Within PET-MAD-S 1.6 (machine-learned potential), niobium monocarbide (Fm-3m) (lattice fixed to that of HfC) is found to have a Hill-averaged shear modulus G_H of 138.7 GPa, a modulus of elasticity (Hill average) of 348.1 GPa, a C11 of 454.2 GPa, a C12 of 128.1 GPa, a C44 of 124.5 GPa and a ν_VRH of 0.255. When unstrained NbC (B1, Fm-3m) is measured, the shear modulus is 188 GPa (300 K). When unstrained NbC (Fm-3m) is measured, the Young's modulus is 580 GPa. When unstrained NbC (cubic, Fm-3m) is measured, the Poisson's ratio is 0.22 (293 K). When unstrained NbC (rock salt, Fm-3m) is measured, the C11 is 620 GPa (single crystal), the C12 is 200 GPa (single crystal) and the C44 is 150 GPa (single crystal).